Simulation summary

CoZnTe2 (R3m), (11-20) surface, 6.2 Å film by PBE => vacuum work function 4.88 eV
Au<sub>2</sub>Pd, film, in (001) orientation,, thickness ≈ 12 Å, Ag substituted for the outermost Au by revPBE => DOS within ~0.2 eV of E<sub>F</sub> 0.400 states/eV per atom
SnHfO4 (Cmmm), (100) surface, 10.2 Å film by r2SCAN => surface energy γ 1.28 J m⁻²
RbCaF3 (Pm-3m), neutral Rb vacancy, 40-atom cell by LDA (remark: doubtful: the cell's symmetry or starting geometry may have kept it from a lower structure) => largest local magnetic moment (spin contribution) 0.049 μB
cadmium(II) chloride (CdCl<sub>2</sub>) (R-3m), 2D sheet, 1 layer thick by r²SCAN+D3(BJ) => electron affinity 3.66 eV
Ru2PtNi2Al5 (P4/mmm), (110) surface, 8.5 Å film by r2SCAN => DOS within ~0.2 eV of E<sub>F</sub> 0.436 states/eV per atom
ordered Hf<sub>0.5</sub>Zr<sub>0.5</sub>SeTe (Pm), 2D sheet, 1 layer thick by PBE => vacuum work function 4.81 eV
GaGe<sub>2</sub>SbTe<sub>5</sub> (P3m1), neutral gallium-on-germanium antisite defect (Ga<sub>Ge</sub>) (site 1 of 2), 36-atom host supercell by rev-vdW-DF2 => DOS within ~0.4 eV of E<sub>F</sub> 0.371 states/eV per atom
marcasite iron disulphide, (010) face, 10.8 Å thin film by PBE (remark: doubtful) => E<sub>vac</sub> − E<sub>VBM</sub> 5.04 eV
InGaSe2 (R3m) by PBE+D3(BJ) => average volume per atom 26.8 Å^3/atom
gallium(II) telluride (GaTe) (P-3m1), zinc atom occupying a gallium lattice site (Zn<sub>Ga</sub>), substituted fraction x = 1/18 by PBE => DOS within ~0.4 eV of E<sub>F</sub> 0.298 states/eV per atom
MnP-type nickel monosilicide, (001) face, 11.0 Å thin film by optB88-vdW => DOS within ~0.2 eV of E<sub>F</sub> 0.388 states/eV per atom